pristine p(2×2)-reconstructed Ge(100) with buckled dimers, Cl atom (in Cl5Si2; bonded to Si; Cl-Si 2.08 Å) of reacted Si2Cl6 (split into Cl5Si2 (on Ge) and Cl (on Ge)), coverage 0.78 per nm² by r²SCAN ΔSCF on r²SCAN+rVV10 geometries (remark: its lab check passed, but had no case like this; other products may be lower) -> core-level Cl 2p3/2 binding energy (from the vacuum level of the adsorbate-free surface, calibrated to one measured line) 204.91 eV
amorphous InGaZnO4 capped with amorphous HfO2, O atom (bonded to 3 Hf at 2.10 to 2.14 Å; 5.7 Å into the amorphous HfO2 from the interface) in a stack by PBEsol ΔSCF on HSE06 geometries (remark: atoms' shifts narrowly missed their lab check; one small model of the interface) -> core-level O 1s binding-energy shift (relative to the mean line inside the amorphous HfO2) -0.02 eV, initial-state part of the O 1s shift (relative to the mean line inside the amorphous HfO2) 0.02 eV, final-state (screening) part of the O 1s shift (relative to the mean line inside the amorphous HfO2) -0.04 eV
sulfur substituted on an Mo site at the coincidence interface of tetragonal MoSi2(110) with O-terminated low (α) quartz SiO2(0001), one solute atom per 1.59 nm², matched at 9:7 surface cells, rotated by 19°, SiO2 strained by 4.4% and 4% by DFT (PBEsol) (remark: the same calculation in r2SCAN missed its lab check; an idealized interface, with no sites tried inside the SiO2; the partner has distorted; the conductor would break within itself first; the fracture surfaces are metastable; the bare oxygen-rich face may have a lower form) -> Rice-Wang change in the work of separation per solute atom (negative if embrittling) (solute on the MoSi2 fracture surface) -0.84 eV
rhombohedral bismuth(III) telluride, Hf_Bi, in the growth that favours it most, with chemical potentials relative to the elements of -2.04 eV for Hf and 0 eV for Bi by r²SCAN+rVV10 with HSE06 band edges + a hydrogenic model with r²SCAN's band mass (remark: not checked against measurements) -> formation energy with Fermi level at valence band top (charge 0) 0.74 eV
α-quartz silicon dioxide, Ge_Si–K_i pair, charge 0, spin 1/2, about C1 symmetry, nucleus: Ge with 4 O at 1.83 to 1.90 Å, part of the defect and with the most spin by PBEsol on HSE06 geometries (remark: this charge is never the stable one) -> quadrupole coupling eQVzz/h of ⁷³Ge -36.5 MHz, net spin on the atom (in its Voronoi cell) 0.462 electrons
F adatom on F-precovered (16.9 per nm²), Si-terminated tetragonal WSi2(112), 1.24 nm² cell by rev-vdW-DF2 (remark: the surface itself rearranges; the layer rearranges into a lower form than its reference; the layer has a lower arrangement that the search missed; may include a further rebuilding of the surface) -> shortest bond from adsorbate F to surface Si 1.58 Å
rutile stannic oxide, Ga_Sn–Nb_Sn pair, charge +1, spin 1/2, about Cs symmetry, nucleus: Sn with 6 O at 2.05 to 2.09 Å, 4.72 Å from the atom with the most spin, mean of 2 alike by DD-PBE0 on HSE06 geometries -> net spin on the atom (in its Voronoi cell) 0.000 electrons
amorphous ternary oxide containing gallium and zinc in a mole ratio of 5 to 1, H atom (of a hydroxyl; nearest O at 1.009 and 1.60 Å; its O has Ga at 1.87 Å (which has 4 O), Ga at 1.91 Å (4 O)) at interstitial H (charge +1; as a hydroxyl; nearest metals Ga at 2.4 Å, Ga at 2.5 Å, Ga at 2.5 Å, Zn at 3.0 Å and Ga at 3.1 Å) by HSE06 on r²SCAN geometries (remark: such values missed their lab check, which had only other elements; a learned potential made the glass) -> quadrupole coupling C_Q of ²H 0.172 MHz, field-gradient asymmetry η 0.08
amorphous In-Ga-Zn oxide (In:Ga:Zn = 1:1:2), In atom (bonded to 5 O; 2.81 Å from the defect) at an O vacancy holding two H (charge +2; as one H on metal and a hydroxyl; the missing O was bonded to 1 In, 1 Ga and 2 Zn; nearest metals Zn at 2.0 Å, Zn at 2.0 Å, In at 2.2 Å, Ga at 2.4 Å and Zn at 3.4 Å) by r2SCAN meta-GGA (remark: not checked against measurements; a learned potential made the glass; without the cell's charged background, about 0.2 eV higher per unit of positive charge; with the core hole its sign may differ) -> initial-state In 1s binding-energy shift (relative to its element's mean in the defect-free film) 0.45 eV, initial-state In 1s binding-energy shift (relative to the same atom without the defect) 0.56 eV
amorphous In-Ga-Zn oxide (In:Ga:Zn = 1:3:6), Zn atom (neighbours O at 1.90, 1.98, 2.03 and 2.04 Å; nearest metal Zn at 2.69 Å), defect-free, quenched sample 7 by HSE06 ΔSCF on r²SCAN geometries (remark: not checked against measurements; a learned potential made the glass) -> core-level Zn 2p binding-energy shift (relative to its element's mean in the defect-free film) 0.45 eV
antimony-doped ZnSe (F-43m) with a dopant concentration of 6.9×10²⁰ atoms/cm³ (3.12% of the selenium replaced), periodic array of neutral dopants, at the undoped r2SCAN lattice, site symmetry -43m, no spin-orbit coupling by TASK on r²SCAN geometries (remark: not checked against measurements; another form is close in energy, and other methods may prefer it; its carriers are neither clearly free nor bound; the valence band edge is ill-defined) -> computed mean energy of the minority-spin Sb p level in the gap (above the valence band edge) 0.37 eV, computed bottom of the minority-spin Sb p level in the gap (above the valence band edge) 0.20 eV, computed top of the minority-spin Sb p level in the gap (above the valence band edge) 0.51 eV, filling of the minority-spin Sb p level in the gap 68 %, share on Sb of the minority-spin Sb p level in the gap 39 %
cobalt (Co) (space group P6_3/mmc), freestanding 0.79 nm (0001) film, 4 atomic layers, with 9.6 F atoms/nm² adsorbed in an ordered layer on the top face, 300 K, current along [1-100] by r²SCAN on rescaled PBEsol geometries (remark: not checked against measurements; a lower magnetic state may have been missed) -> ballistic conductance per width (Fermi level shifted by -0.2 eV) 9.64 G₀/nm, ballistic conductance per width (Fermi level shifted by -0.1 eV) 9.49 G₀/nm, ballistic conductance per width (Fermi level shifted by +0.1 eV) 9.19 G₀/nm, ballistic conductance per width (Fermi level shifted by +0.2 eV) 9.73 G₀/nm
MoBr4* dissociation to MoBr3* + Br* on H/Mo(110) with 10.7 H atoms/nm², 1.12 nm² cell by rev-vdW-DF2 (remark: this method missed its lab check on clean surfaces' barriers; it may split as it lands) -> activation barrier from the adsorbed reactant 0.64 eV
an adlayer of AlF on Rh(100), 1.16 nm² cell by optB88-vdW//rev-vdW-DF2 (remark: not checked against measurements; lies above a mixture of thinner and denser layers in rev-vdW-DF2) -> mean adsorption energy per adsorbate (negative if bound) (5.2 per nm²) -3.75 eV
iridium monosilicide (IrSi) (space group Pnma), P_i, P takes a site of Si and pushes that atom out, under 1 bar of P2, if no compound forms by PBEsol on rescaled r²SCAN geometries (remark: not checked against measurements; the lowest interstitial has a host atom off its site, which may take a high barrier to reach; in the undisturbed crystal it would dissolve less, bind to vacancies more strongly and perhaps move faster) -> log10 of the solubility in P atoms per host atom (100 °C) -18.1, log10 of the solubility in P atoms per host atom (400 °C) -12.1, log10 of the solubility in P atoms per host atom (800 °C) -9.2
hydroxylated α-Al2O3(0001), with 15.3 bridging OH per nm², reaction O-H* + In(acac)3 → O-In(acac)2* + Hacac (first ligand exchange), 1.37 nm² cell by r²SCAN+rVV10 (remark: not checked against measurements) -> adsorption energy before reaction (negative if bound) -1.94 eV, reaction energy (from the separated reactants to the separated products) -0.48 eV, reaction energy (from the separated reactants to the separated products, at the best site found) -0.97 eV, reaction energy (from the separated reactants to the adsorbed products, before desorption) -0.90 eV, desorption energy of the gaseous product 0.41 eV
vacuum-separated Hf0.5Zr0.5O2 (010) slab containing 5 cation planes and constructed from the antipolar orthorhombic structure (space group Pbca), indexed on a 10.0 × 5.2 × 5.1 Å cell, Hf and Zr in alternate planes, bare by PBEsol on r²SCAN+rVV10 geometries (remark: not checked against measurements; it may have no barrier to the lower form; only metastable) -> surface energy (mean of both faces) 1.69 J/m², energy relative to the bulk monoclinic (P21/c) phase 577.4 meV per cation, magnitude of the difference between its faces' vacuum levels 0.80 eV
a Si dangling bond (backed by three C) near the interface of nitrided SiO2 on the polar faces of 4H-SiC, 0.7 Å into the 4H-SiC from interface 1, the Si face, (0001), of 4H-SiC against nitrided SiO2, total charge 0, reaction: Si• + HCl → Si-Cl + H by HSE06 hybrid DFT (remark: one path at one site in one model; not checked against measurements) -> energy of the initial state relative to the neutral dangling bond alone and HCl in the gas 0.95 eV, energy of the transition state relative to the neutral dangling bond alone and HCl in the gas 1.20 eV, energy of the final state relative to the neutral dangling bond alone and HCl in the gas 0.61 eV, reaction energy from separated reactants to separated products 0.40 eV
Ni2Al3 (space group P-3m1), dissolved Mo, rich limits set by the pure elements or spontaneous vacancies, ignoring other compounds by PBEsol on r²SCAN geometries (remark: the same calculation in r2SCAN missed its lab check; this route is in doubt) -> equilibrium activation energy of diffusion by Ni vacancies, from its most stable site (Ni-rich) 5.50 eV, equilibrium activation energy of diffusion by Al vacancies, from its most stable site (Ni-rich) 2.87 eV, equilibrium activation energy of diffusion by Ni vacancies, from its most stable site (Al-rich) 2.05 eV, equilibrium activation energy of diffusion by Al vacancies, from its most stable site (Al-rich) 4.60 eV
α-AlF3(11-20), reaction Al* + 3 F* + 3 C2H6(g) → Al vacancy + Al(C2H5)3(g) + 3 HF(g) at a top Al atom (originally bonded to 5 F), 1.39 nm² cell by HSE06-D3(BJ)//r²SCAN+rVV10 (remark: r2SCAN+rVV10 missed its lab check on which materials etch) -> overall reaction energy per atom removed 9.78 eV
pristine Pd(111), C atom (in C2H5Zn; bonded to 2 H, C and Zn) of the adsorbed product of the step ZnEt2 → ZnEt* + Et*, coverage 0.95 per nm² by r²SCAN on r²SCAN+rVV10 geometries (remark: the product may have lower forms) -> Bader charge of C (ground state) -0.30 e, Bader charge of C (with the core hole, counting its charge) -1.11 e, adsorbate's gain of Bader electrons with the core hole (which overstates the charge transfer) 0.65
Er-doped polar orthorhombic ZrO2 (Pca2₁) with Er on 6.25% of cation sites and charge-compensating vacancies on 1.56% of O sites, (111) film at +2% biaxial strain, one quasi-random Zr30Er2O63 cell, uniform polarization reversal with oxygen crossing the cation planes, through Pbcm by r2SCAN meta-GGA (remark: the same calculation in r2SCAN+rVV10 missed its lab check; real films switch at far lower fields) -> intrinsic coercive field from the path's steepest slope (forward) 17.2 MV/cm, intrinsic coercive field from the path's steepest slope (backward) 16.0 MV/cm
amorphous 1:3:2 indium-gallium-zinc oxide, Zn atom (bonded to 4 O at 1.94 to 2.14 Å), defect-free, quenched sample 8 by r2SCAN meta-GGA (remark: such values missed their lab check; a learned potential made the glass) -> quadrupole coupling C_Q of ⁶⁷Zn 24.6 MHz, field-gradient asymmetry η 0.62
H3O⁺-mediated Mo–O bond hydrolysis in MoO2(OH)–OMoO2OH (MoO3 cluster model) in aqueous solution, 6 further explicit waters, etchant at 1 mol/L, hydrolysis by ωB97M-V/SMD//B3LYP-D4 (remark: this method missed its lab check; the change with temperature is unreliable; the metal has fewer neighbors than in many solids, so may react far more easily than its film; the metal may hold too few waters; ωB97M-V's barriers on metals are below measured ones; forms with a further bridge, which can be much lower, were left out) -> Gibbs energy barrier at 80 °C (largest rise from the reactants or any minimum reached first) 40.0 kJ/mol, log10 of the Eyring rate per bond in s⁻¹ (80 °C, 1 mol/L of etchant) 6.9, Gibbs energy barrier at 160 °C (largest rise from the reactants or any minimum reached first) 56.9 kJ/mol, log10 of the Eyring rate per bond in s⁻¹ (160 °C, 1 mol/L of etchant) 6.1
OH-covered a-Ta2O5 with 4.7 OH nm⁻², reaction O-H* + O-Zr(NMe2)3* → (O)2Zr(NMe2)2* + HNMe2 (later ligand exchange; following O-H* + Zr(NMe2)4 → O-Zr(NMe2)3* + HNMe2; the grafted Zr is bonded to two O and one OH of the surface), 1.27 nm² cell by r²SCAN+rVV10 (remark: one patch of a glass that a learned potential made; the proton has already passed before the step; the saddle may be that of another motion; the starting fragment isn't quite the equation's) -> Bader charge of the reacting Zr atom at the transition state 2.50 e, Bader charge of the reacting N atom at the transition state -1.05 e
hydroxylated bixbyite In2O3(111), with 3.4 bridging OH per nm², O atom (in CHO2; bonded to C, and to In of the surface; one of 2 alike) of the adsorbed product of the step OH* + HCOOH → O2CH* + H2O, coverage 0.56 per nm² by PBEsol ΔSCF on r²SCAN+rVV10 geometries (remark: the product may have lower forms) -> core-level O 1s binding energy (from the vacuum level of the adsorbate-free surface, calibrated to one measured line) 536.43 eV, core-level O 1s binding-energy shift (relative to the substrate's own line) 2.37 eV
H3PO4-mediated water attack that cleaves the Si–O bond of Si(CH3)2(OH)-OH (a molecular model of a low-κ organosilicate) in aqueous solution, 3 further explicit waters, etchant at 1 mol/L, direct path with no adduct by r²SCAN-D4/SMD//B3LYP-D4 (remark: this method missed its lab check) -> Gibbs energy of the reactant complex relative to the separated reactants (25 °C) 0.3 kJ/mol, Gibbs energy of the transition state relative to the separated reactants (Si-O forms, Si-O breaks and H transfer, 25 °C) 83.6 kJ/mol, Gibbs energy of the product complex relative to the separated reactants (25 °C) 8.1 kJ/mol
amorphous In-Ga oxide (In:Ga = 1:5), In atom (bonded to 5 O; 3.90 Å from the defect) at interstitial H (charge -1; as a hydroxyl; nearest metals Ga at 2.3 Å, Ga at 2.5 Å, Ga at 2.6 Å, Ga at 2.7 Å and Ga at 2.9 Å) by r2SCAN meta-GGA (remark: such values missed their lab check, which had only other elements; a learned potential made the glass; metals trap two of the electrons, and in HSE06 such forms are almost never as stable as charge +1; includes a lasting rearrangement of the glass) -> quadrupole coupling C_Q of ¹¹⁵In -253 MHz, field-gradient asymmetry η 0.53
hydroxylated m-ZrO2(-111) slab with 4.5 bridge-bonded OH per nm² of surface, surface Zr atom (bonded to 7 O, and to O of the adsorbate; 1.7 Å below the adsorbate-free surface's top heavy atom) beside intact adsorbed Si(nPr)(OMe)3, coverage 0.75 per nm² by r²SCAN ΔSCF on r²SCAN+rVV10 geometries (remark: its lab check passed, but had no case like this; a bond of the surface opens; less sure for a transition metal in a compound) -> core-level Zr 3d5/2 binding-energy shift (relative to the substrate's own line) 0.32 eV, initial-state part of the Zr 3d5/2 shift (relative to the substrate's own line) 0.29 eV, final-state (screening) part of the Zr 3d5/2 shift (relative to the substrate's own line) 0.03 eV
silicon (Si) (space group Fd-3m), F_i at the undissociated 60° dislocation core, Burgers vector 1/2⟨110⟩, line along ⟨110⟩, glide plane (111), core structure: glide set, with a 5/7 ring and its core atoms paired along the line, one defect per 15.4 Å of line by r2SCAN meta-GGA (remark: this method missed its lab check; the clean dislocation would itself be charged) -> binding energy to the dislocation (positive if they attract, charge +1) 1.16 eV
TiB2 (space group P6/mmm), interstitial Cl, most stable site, Cl next to 1 B and 3 Ti by r2SCAN meta-GGA -> shortest Cl-B distance 1.71 Å, shortest Cl-Ti distance 2.11 Å, distance of Cl from the nearest ideal B site 1.24 Å
clean m-HfO2(-111), C atom (bonded to 3 H and N; C-N 1.43 Å) of intact adsorbed Ta(NMe2)5, coverage 0.76 per nm² by r²SCAN ΔSCF on r²SCAN+rVV10 geometries (remark: not checked against measurements; partly dissociated, with a bond stretched by over 18%) -> core-level C 1s binding-energy shift (relative to C bonded to 3 H and N in gaseous Ta(NMe2)5) 0.22 eV, initial-state part of the C 1s shift (relative to C bonded to 3 H and N in gaseous Ta(NMe2)5) 1.54 eV, final-state (screening) part of the C 1s shift (relative to C bonded to 3 H and N in gaseous Ta(NMe2)5) -1.32 eV